Calculated properties

formula	symmetry	theory	remark	mixing enthalpy with respect to Pm$\bar{3}$m BiF$_3$ and Pm$\bar{3}$m BiCl$_3$ [meV per atom]
Bi2Cl5F	I4/mmm	DFT (r2SCAN)	doubtful: the cell and its end members may not have kept one structure	14.41